Compound & Case & Method & Result \\
\hline
gaseous TaCl4(StBu)⁺ & doublet, cation of: (tert-butanethiolato)tetrachlorotantalum & ωB97X-D3(BJ) & highest chlorine atomic spin population (Hirshfeld) 0.06; Hirshfeld spin population on the tert-butanethiolato ligand 0.88 \\
gaseous RuCl3(OH)⁻ & quartet, anion of: trichloro(hydroxo)ruthenium & ωB97X-D3(BJ) & highest chlorine atomic spin population (Hirshfeld) 0.14; OH ligand Hirshfeld spin population 0.20 \\
gaseous SiCl3(NH3) & name: amminetrichlorosilicon & ωB97X-D3(BJ) & highest chlorine atomic spin population (Hirshfeld) 0.15; Hirshfeld spin population on the NH3 ligand 0.13 \\
gaseous ZrCl3(StBu)⁻ & doublet, anion of: (tert-butanethiolato)trichlorozirconium & ωB97X-D3(BJ) & highest chlorine atomic spin population (Hirshfeld) 0.06; Hirshfeld spin population on the tert-butanethiolato ligand 0.11 \\
gaseous SnCl2(OMe) & name: dichloro(methoxo)tin & ωB97X-D3(BJ) & highest chlorine atomic spin population (Hirshfeld) 0.14; Hirshfeld spin on the OMe ligand 0.17 \\
gaseous TiCl3(NCO)⁺ & doublet, cation of: trichloro(isocyanato)titanium & ωB97X-D3(BJ) & highest chlorine atomic spin population (Hirshfeld) 0.07; Hirshfeld spin population on the isocyanato ligand 0.92 \\
gaseous TaCl4(OEt)⁻ & doublet, anion of: tetrachloro(ethoxo)tantalum & ωB97X-D3(BJ) & highest chlorine atomic spin population (Hirshfeld) 0.06; Hirshfeld spin population on the ethoxy ligand 0.00 \\
gaseous SnCl4(py)⁻ & doublet, anion of: tetrachloro(pyridine)tin & ωB97X-D3(BJ) & highest chlorine atomic spin population (Hirshfeld) 0.19; Hirshfeld spin population on the pyridine ligand 0.05 \\
gaseous PCl2(OEt)⁺ & doublet, cation of: dichloro(ethoxy)phosphine & ωB97X-D3(BJ) & highest chlorine atomic spin population (Hirshfeld) 0.16; Hirshfeld spin population on the ethoxy ligand 0.16 \\
gaseous LaCl3(C2H4)⁻ & doublet, anion of: trichloro(ethylene)lanthanum & ωB97X-D3(BJ) & highest chlorine atomic spin population (Hirshfeld) 0.02; Hirshfeld spin population on the ethylene ligand 0.71 \\
gaseous MoCl5(AsH3) & name: (arsine)pentachloromolybdenum & ωB97X-D3(BJ) & highest chlorine atomic spin population (Hirshfeld) 0.05; Hirshfeld spin population on the arsine ligand -0.01 \\
gaseous YCl3(OMe2)⁺ & doublet, cation of: trichloro(dimethyl ether)yttrium & ωB97X-D3(BJ) & highest chlorine atomic spin population (Hirshfeld) 0.50; Hirshfeld spin population on the dimethyl ether ligand 0.00 \\
gaseous BCl2(OSiH3)⁺ & doublet, cation of: dichloro(siloxy)borane & ωB97X-D3(BJ) & highest chlorine atomic spin population (Hirshfeld) 0.40; Hirshfeld spin population on the siloxo ligand 0.57 \\
gaseous BCl3(PH3)⁻ & doublet, anion of: trichloro(phosphine)boron & ωB97X-D3(BJ) & highest chlorine atomic spin population (Hirshfeld) 0.06; Hirshfeld spin population summed over the atoms of the phosphine ligand 0.68 \\
gaseous MoCl5(OMe2)⁻ & triplet, anion of: pentachloro(dimethyl ether)molybdenum & ωB97X-D3(BJ) & highest chlorine atomic spin population (Hirshfeld) 0.10; Hirshfeld spin population on the dimethyl ether ligand 0.02 \\
gaseous GeCl2(OtBu) & name: (tert-butoxo)dichlorogermanium & ωB97X-D3(BJ) & highest chlorine atomic spin population (Hirshfeld) 0.14; Hirshfeld spin on the OC(CH3)3 fragment 0.15 \\